DFT results

rhombohedral Ba6Mg7 (R-3m, #166), In_Mg defect (3-fold site), sublattice concentration 1/14 / r2SCAN meta-GGA / lattice parameter a: 6.805 Å / unit cell dimension c: 37.80 Å / ⟨d_NN⟩ (dopant site, 3-fold coordination): 3.194 Å / lattice volume change on a per-atom basis: -1.013 %
monoclinic Mg4CuGa (C2/c, #15) / r2SCAN meta-GGA / lattice parameter a: 7.957 Å / b: 12.24 Å / unit cell dimension c: 5.094 Å
hexagonal Nb4SiC2P (P-6m2, #187), Sn_Si defect, sublattice concentration 1/4 / r2SCAN meta-GGA / lattice parameter a: 3.277 Å / unit cell dimension c: 12.07 Å / ⟨d_NN⟩ (dopant site, 6-fold coordination): 2.792 Å / lattice volume change on a per-atom basis: 1.821 %
Heusler MnRu2Ga (Fm-3m), Pb substituting for Ga, 1 in 8 / r2SCAN meta-GGA (remark: not the ground state) / lattice parameter a: 6.008 Å / ⟨d_NN⟩ (dopant site, 8-fold coordination): 2.697 Å / lattice volume change on a per-atom basis: 2.376 %
trigonal Ti10Si7 (P-31m, #162) / r2SCAN meta-GGA / lattice parameter a: 7.556 Å / unit cell dimension c: 5.214 Å
trigonal LaYCu2Si2 (P-3m1, #164) / r2SCAN meta-GGA / lattice parameter a: 4.164 Å / unit cell dimension c: 7.981 Å / mass per unit volume: 5.697 g cm⁻³ / mean distance to the closest neighbouring atom: 2.640 Å / min. internuclear distance: 2.405 Å
hexagonal Mg3RhPd2Ga3 (P-62m, #189), Sn_Mg defect, sublattice concentration 1/9 / r2SCAN meta-GGA / lattice parameter a: 7.332 Å / unit cell dimension c: 3.136 Å / ⟨d_NN⟩ (dopant site, 13-fold coordination): 2.940 Å / lattice volume change on a per-atom basis: 0.976 %
Co2WSi3 (P-4m2), Mo substituting for W, 1 in 4 / r2SCAN meta-GGA / lattice parameter a: 3.843 Å / unit cell dimension c: 5.435 Å / ⟨d_NN⟩ (dopant site, 4-fold coordination): 2.346 Å / lattice volume change on a per-atom basis: -0.096 %
rhombohedral Mg4Pd3Au (R-3m, #166) / r2SCAN meta-GGA / lattice parameter a: 4.501 Å / unit cell dimension c: 22.07 Å
monoclinic Ti2GaGe3 (Pm, #6) / r2SCAN meta-GGA / lattice parameter a: 3.655 Å / b: 3.672 Å / unit cell dimension c: 7.332 Å / mass per unit volume: 6.678 g cm⁻³ / mean distance to the closest neighbouring atom: 2.608 Å / mean Ge–neighbor distance (12 nearest neighbors): 2.875 Å
rhombohedral Al4C3 (R-3m, #166) / r2SCAN meta-GGA / lattice parameter a: 3.334 Å / unit cell dimension c: 24.92 Å [experiment: a = 3.32, c = 24.95 Å (D7_1)]
SnGeTe3 (Ima2), Cu substituting for Sn, 1 in 6 / GGA-PBEsol / lattice parameter a: 4.156 Å / b: 12.44 Å / unit cell dimension c: 12.07 Å / ⟨d_NN⟩ (dopant site, 6-fold coordination): 2.809 Å / lattice volume change on a per-atom basis: 0.529 %